Computed values

strontium magnesium sulfide SrMgS2 (space group R-3m, no. 166), +2% strain along [11-20], no Poisson relaxation | WC | calculated lowest direct band-gap energy E_dir 2.758 eV
PbSn5O6 (space group P4mm), +3% biaxial strain in the (001) plane | PBE0@PBE | calculated lowest direct band-gap energy E_dir 2.814 eV
B2H8Mg (space group P-3m1, no. 164) | GW (G0W0@PBE) | calculated lowest direct band-gap energy E_dir 7.745 eV
magnesium copper gallium oxide Mg4CuGaO6 (space group P2/m, no. 10), at 8 GPa | PBEsol | calculated lowest direct band-gap energy E_dir 0.633 eV
ordered Cs0.5Rb0.5InBr0.5Cl2.5 (space group Imm2, no. 44) | HSE06@PBE | calculated lowest direct band-gap energy E_dir 2.347 eV
ordered Ga0.5Al0.5As (space group P3m1, no. 156) | GW (G0W0@PBEsol) | calculated lowest direct band-gap energy E_dir 1.479 eV
ordered Mg0.25Cd0.25Zn0.5O (space group Pm, no. 6), +1.2% [010] uniaxial strain | LDA | calculated lowest direct band-gap energy E_dir 0.696 eV
zinc tin oxide Zn2SnO4 (space group Pbam, no. 55), (001) plane strained biaxially by -0.5% | r²SCAN | calculated lowest direct band-gap energy E_dir 2.018 eV